Computed values

## magnesium platinum germanide Mg₃Pt₃Ge₄ (Im-3m, No. 229)
r2SCAN results
red-green coordinate a* minus yellow-blue coordinate b*: 3.0

## SeS (P4/nmm, No. 129)
r²SCAN+rVV10 results
bulk modulus: 27 GPa

## K₂TaSbO₆ (P23, No. 195)
r2SCAN results
bulk modulus: 94 GPa

## In4S5 (I4/m), wavelength: 633, thickness: 10
r2SCAN results
lowest plasma energy ħω_p over all polarisations: 3.14 eV
Ep,mid/Ep,max of the three principal plasma energies: 0.62
photon-energy span of the optically clear window above the lowest-lying plasmon mode: 0.37 eV
reflectance at 633 nm: 12 %
LSPR quality factor −ε′/ε″ (λ = 633 nm): 0.00
L* value: 45

## strontium tin sulfide SrSn₂S₃ (Imm2, No. 44)
an independent-particle absorption spectrum (r²SCAN+rVV10, shifted to HSE06's gap) results
calculated blueshift of the optical absorption onset from the electronic band gap: 0.00 eV
refractive-index anisotropy at 589 nm: 0.389
RI at 589 nm: 4.24

## Ga5As5H5IBr4 (Pmn21)
HSE06 results
calculated bandgap: 2.8 eV

## Sn7Ir3O20 (Cmmm), temperature: 300
Boltzmann equation in r²SCAN results
average relative linewidth ⟨Γ/ω⟩ at 300 K from the r2SCAN phonon Boltzmann equation: 0.67 %
wave-like tunneling fraction of the lattice thermal conductivity at 300 K from the Boltzmann transport equation with r2SCAN: 2.81 %

## scandium aluminum nitride Sc₃Al₁₇N₁₇ (P3m1, No. 156)
r2SCAN results
V/N: 11 Å3/atom

## chromium tungsten oxide CrWO₄ (Cmmm, No. 65)
r²SCANh results
net magnetic moment μ: 0.0 μB per atom

## SrGa₂As₂O (P6₃mc, No. 186)
r²SCANh results
formation energy: -1.4 eV atom⁻¹

## BNSe (P2₁, No. 4)
HSE06 results
calculated bandgap: 1.9 eV

## radium nickel oxide RaNiO₃ (P6₃/mmc, No. 194), temperature: 300
r2SCAN results
lattice contribution to the c-axis thermal conductivity at 300 K from Boltzmann transport theory at the r2SCAN level: 58.19 W m⁻¹ K⁻¹